We ran HSE on the H–H complex (H_i–H_i) in hexagonal boron nitride (at the measured lattice, charge +1, spin 1/2, about Cs symmetry, nucleus: B with 3 N at 1.43 to 1.46 Å, 2.95 Å from the atom with the most spin, mean of 2 alike) (remark: this charge is never the stable one; in a test radical the isotropic part was over 25% off the all-electron value) and found that its isotropic ¹¹B hyperfine coupling a is -4.19 MHz and its axial ¹¹B hyperfine coupling b (A∥ = a + 2b) is -0.90 MHz.
When the B–Mg complex (B_Si–Mg_Si) in quartz (silica) in #154 (charge -2, spin 1/2, about C1 symmetry, nucleus: B with 4 O at 1.44 to 1.47 Å, part of the defect, 1.47 Å from the atom with the most spin) is calculated with HSE (remark: in a test radical the isotropic part was over 25% off the all-electron value), the isotropic ¹¹B hyperfine coupling a is -20.8 MHz and the axial ¹¹B hyperfine coupling b (A∥ = a + 2b) is 4.03 MHz.
When B incorporated on the C sublattice in 3C-silicon carbide in #216 (3C polytype, charge 0, spin 1/2, about C1 symmetry, nucleus: B with 4 Si at 1.92 to 2.02 Å, part of the defect and with the most spin) is calculated with HSE (remark: in a test radical the isotropic part was over 25% off the all-electron value), the isotropic ¹¹B hyperfine coupling a is 8.26 MHz and the axial ¹¹B hyperfine coupling b (A∥ = a + 2b) is 23.3 MHz.
When the B–N complex (B_Si–N_Si) in diamond cubic silicon (charge -1, spin 1/2, about C3v symmetry, nucleus: B with 3 Si at 2.01 Å, part of the defect and with the most spin) is calculated with PBEsol on HSE06 geometries (remark: sensitive to the k-mesh), the isotropic ¹¹B hyperfine coupling a is 24.5 MHz, the axial ¹¹B hyperfine coupling b (A∥ = a + 2b) is 12.0 MHz, the quadrupole coupling eQVzz/h of ¹¹B is 2.87 MHz and the net spin on the atom (in its Voronoi cell) is 0.243 electrons.
When B incorporated on the Si sublattice in beta-silicon nitride (charge 0, spin 1/2, about Cs symmetry, nucleus: B with 4 N at 1.57 to 1.74 Å, part of the defect, 1.74 Å from the atom with the most spin) is calculated with r2SCAN on HSE06 geometries (remark: in a test radical the isotropic part was over 25% off the all-electron value), the isotropic ¹¹B hyperfine coupling a is -14.6 MHz and the axial ¹¹B hyperfine coupling b (A∥ = a + 2b) is 1.33 MHz.
When B on Si's site in Si2N2O in Cmc21 (charge +1, spin 1, about C1 symmetry, nucleus: B with 1 O at 1.42 Å and 3 N at 1.53 to 1.65 Å, part of the defect, 1.63 Å from the atom with the most spin) is calculated with DD-PBE0 on HSE06 geometries, the isotropic ¹¹B hyperfine coupling a is -16.6 MHz, the axial ¹¹B hyperfine coupling b (A∥ = a + 2b) is 0.96 MHz, the quadrupole coupling eQVzz/h of ¹¹B is -1.14 MHz and the net spin on the atom (in its Voronoi cell) is -0.024 electrons.